DFT results

At the HSE06 level, Ti6Ga2O [Fm-3m, no. 225] shows a calculated Eg (direct) of 0.513 eV.

At the mBEEF level, PtCu3Al6 [P3m1, no. 156] shows a density of states N(E) averaged over approximately EF ± 0.2 eV of 0.278 states/eV per atom.

According to r2SCAN, BaSr3Au4Si4 [C2/m] has a V/N of 25 Å3/atom.

At the r2SCAN level, LaYTa2O8 [C2] (+1% biaxial strain in the (001) plane) shows a harmonic mean of the directional hole effective masses of 1.911 m_e, a strain-induced change in total energy of 1.415 meV per atom and a half-trace of the in-plane stress tensor (compression negative) of 1.945 GPa.

At the PBEsol level, RbCuF6 [R-3m] shows an average electron effective mass of 2.99 m_e.

At the PBEsol level, Mn2NbS4 [C2/m, no. 12] shows a calculated density of 5.126 g/cm^3, a mean NN distance of 2.317 Å, a length of lattice vector a of 12.69 Å, a cell parameter along the b axis of 3.206 Å, a lattice parameter c of 5.900 Å and a β (conventional cell) of 116.7 degrees.

According to HSE06, Co5GaC2 [Immm] has a calculated VBM–CBM gap of 0.0 eV.

According to HSE06, NaAgIn2Se4 [Ama2, no. 40] has a calculated VBM–CBM gap of 0.5 eV.

At the r2SCAN level, Mg3HfSe2Br6 [P21/c, no. 14] (remark: doubtful) shows an average electron effective mass of 1.24 m_e.

According to PBEsol, Ni2AuAl4 [R-3m, no. 166] has a lowest zone-center optical phonon frequency (negative if imaginary) of 93.37 cm⁻¹.

At the LDA level, C6H8O2 [C2/c, no. 15] (at 4 GPa) shows a calculated VBM–CBM gap of 2.1 eV.

At the PET-OMat-S (machine-learned potential) level, MnFe3Ga4 [R3] shows a V/N of 14 Å3/atom.

At the LDA level, Au5CoNi2 [I4/mmm, no. 139] shows a total magnetic moment per atom of 0.3 Bohr magnetons per atom.

At the r²SCAN+D3(BJ) level, Sn4GeS4Se6 [P3m1, no. 156] shows a calculated VBM–CBM gap of 0.3 eV.

According to r2SCAN, Ba4PtAg [C2/m, no. 12] has a calculated density of 4.793 g/cm^3, a mean NN distance of 3.165 Å, a length of lattice vector a of 17.29 Å, a cell parameter along the b axis of 4.664 Å, a lattice parameter c of 8.237 Å and a β (conventional cell) of 117.2 degrees.

At the PBEsol level, BaSr3Y2O6 [C2, no. 5] shows an avg. NN distance at the Y site (6 neighbors) of 2.398 Å.

At the WC+SOC level, a two-dimensional (2D) nanosheet of Mo2S2SeTe (remark: doubtful) shows an electron affinity χ of 4.4 eV.

According to rev-vdW-DF2, MgTeMoO6 [P21212] (+1% biaxial strain in the (001) plane) has a calculated VBM–CBM gap of 3.0 eV.

At the PBEsol level, KGaSe2 [I-42d] shows a C44 of 13.02 GPa.

At the r²SCAN+SOC level, Sr2In [P-62m, no. 189] shows a calculated VBM–CBM gap of 0.0 eV.

According to r2SCAN, CdSiP2 [P-4m2, no. 115] has a calculated VBM–CBM gap of 0.7 eV. As measured, CdSiP2 (I-42d) has a band gap of 2.2 eV.

At the evGW+BSE level, NiMoF6 [R-3, no. 148] (+2.4% uniaxial strain along [0001], other dimensions held) shows an Eb^exc of the direct-exciton ground state of 3.306 eV and an optical gap (lowest bright exciton) of 3.953 eV.

According to PBEsol, CaAlNO [Pca21, no. 29] has an E_f of -2.2 eV per atom.

According to SevenNet-l3i5 (machine-learned potential), ScCuAlSn [Pmmm, no. 47] has a compression modulus of 82 GPa.

According to LDA, Mg5Cd3 [Cmmm, no. 65] (remark: doubtful: it includes the strain energy of another functional's geometry) has an E_f of -0.1 eV per atom.

According to r²SCAN+D3(BJ), C16H12Se2 [P21/c, no. 14] (remark: doubtful: the result may have an error that comes from the set-up or the analysis) has an average electron effective mass of 6.31 m_e.

According to PBEsol, BaMnOsO6 [P312, no. 149] (-4.5% biaxial strain in the (0001) plane, other dimensions held) has a total magnetic moment per atom of 0.3 Bohr magnetons per atom.

At the PBEsol level, Na2BaSiSe4 [I-42m, no. 121] shows an average electron effective mass of 0.43 m_e.

At the PET-OMat-S (machine-learned potential) level, Mo3Pt5 [P4/mmm] shows a lowest zone-center optical phonon frequency (negative if imaginary) of 42.91 cm⁻¹.

According to r²SCAN0, Ga4AlBAs6 [P3m1, no. 156] (on the lattice of Ga4AlBP6) has a calculated VBM–CBM gap of 1.9 eV.

According to r²SCAN+SOC, V4AlSn [I422, no. 97] has an E_f of 0.2 eV per atom.

At the r2SCAN level, InSeO3F [P-1] shows an E_f of -1.6 eV per atom.